Computed values

| Formula | Space group | Case | Theory | Remark | Result |
|---|---|---|---|---|---|
| Pt5InP | P4/mmm | dilute Ca solute | r2SCAN | it replaces In | dissolution enthalpy under solute-saturated conditions 0.47 eV; misfit volume ΔV 2.1 Å³ per solute atom |
| L10 PtNi | - | dilute solid solution of titanium | r2SCAN | it replaces Ni | dissolution enthalpy under solute-saturated conditions 0.16 eV; misfit volume ΔV 4.4 Å³ per solute atom; solute magnetic moment -0.2 μB |
| Ti₃SiN₂ | P6₃/mmc | dilute solid solution of magnesium | r2SCAN | it replaces Ti | dissolution enthalpy under solute-saturated conditions 0.30 eV; misfit volume ΔV 0.3 Å³ per solute atom |
| Sc₄GeS₂ | Cmcm | dilute solid solution of arsenic | r2SCAN | it replaces Ge | dissolution enthalpy under solute-saturated conditions -0.17 eV; misfit volume ΔV -1.2 Å³ per solute atom |
| L12 Ni3Pt | Pm-3m | dilute Ag solute | r2SCAN | it replaces Pt | dissolution enthalpy under solute-saturated conditions 0.83 eV; misfit volume ΔV 1.8 Å³ per solute atom |
| Ni₂BaSi | Pmmn | dilute solid solution of selenium | r2SCAN | it replaces Si | dissolution enthalpy under solute-saturated conditions 3.01 eV; misfit volume ΔV 2.5 Å³ per solute atom |
| Cu₂Y | Imma | dilute solid solution of calcium | r2SCAN | it replaces Y | dissolution enthalpy under solute-saturated conditions 0.17 eV; misfit volume ΔV 1.0 Å³ per solute atom |
| TiNiSi-type CoMnGe | - | dilute solid solution of gallium | r2SCAN | it replaces Ge | dissolution enthalpy under solute-saturated conditions 0.42 eV; misfit volume ΔV -0.7 Å³ per solute atom |